{"formula": "cubic Al₃Cu", "sg": "Pm3̄m", "xc": "DFT (PBEsol)", "density of states within about 0.4 eV of the Fermi level [states/eV per atom]": 0.350, "shear modulus (Hill average) [GPa]": 39.96, "Young's modulus (Hill average) [GPa]": 105.9, "highest zone-centre vibration of the computed cell [cm⁻¹]": 340.2, "Poisson's ratio (Hill average)": 0.325, "longitudinal speed of sound in a polycrystal [km/s]": 6.153}
{"formula": "half-Heusler LiZnN", "case": "(111) plane strained biaxially by +3%", "xc": "DFT (LDA)", "energy relative to the unstrained cell [meV/atom]": 14.11, "mean in-plane stress, positive in tension [GPa]": 7.792}